Q: What does DFT-PBE give for a Sn2Si3CGe4(010) slab (Cm, no. 8) (3.9-Å-thick slab)?
A: The electron affinity is 4.24 eV.

Task: estimate the DFT-r2SCAN result for a chalcopyrite MgSiN2(110) slab (I-42d, no. 122) (9.8-Å-thick slab).
Answer: electron affinity 2.47 eV

Task: estimate the DFT-PBEsol result for an ordered SrZr0.5Ti0.5O3(100) slab (I4/m, no. 87) (5.6-Å-thick slab).
Answer: electron affinity 1.86 eV

Task: estimate the vdW-DF-cx result for a two-dimensional crystal of ordered MoS0.5Se1.5 (P2/m, no. 10) (3L) (remark: doubtful).
Answer: electron affinity 4.11 eV